| Formula | Space group | System | Functional | Result | experiment |
|---|---|---|---|---|---|
| hexagonal B₄TaZr | P6/mmm | - | r2SCAN meta-GGA | density ρ 9.05 g/cm³; cohesive energy per atom 7.29 eV per atom; electronic density of states at the Fermi level N(EF) 0.21 per eV per atom | - |
| monoclinic HfLi₂O₃ | C2/c | compare: structure | RPBE | RPBE equilibrium volume 10.64 Å³ per atom; energy of formation E_f at the RPBE level -2.622 eV per atom | formation enthalpy -1774 kJ/mol, or -3.0644 eV/atom (monoclinic, 298 K) |
| AgBiOBr2 | P21/m | - | r²SCAN+rVV10 | ΔHf -0.94 eV per atom | - |
| β-GaLiO₂ | - | temperature: 1600 | PET-MAD | linear thermal expansivity α averaged over 300–1600 K in MD with a foundation potential 16.8 ppm/°C; largest minus smallest linear CTE along the crystallographic axes (300 to 1600 K, molecular dynamics with a foundation potential) 12.3 ppm/°C | - |